Simulation summary

| crystal | symmetry | theory | remark | result |
|---|---|---|---|---|
| IrRh2Ga3 | P4/mmm | HSE06 | without LO-TO splitting | ω_max(Γ) 258 1/cm |
| MgGeAs2 | I-42d | r2SCAN | - | lattice parameter along the a axis 5.957 angstrom; unit-cell parameter c 11.11 angstrom; density 4.158 g/cm^3; mean NN distance 2.482 angstrom; average nearest-neighbor distance around Ge (CN = 4) 2.439 angstrom |